Formula	Theory	Remark	Segregation energy from the same defect in bulk NiSi2 (negative if bound) [eV]
diffusion of the Ni vacancy along the Σ5 (310)[001] symmetric tilt grain boundary in fluorite NiSi2	DFT (PBEsol)	not checked against measurements	-0.88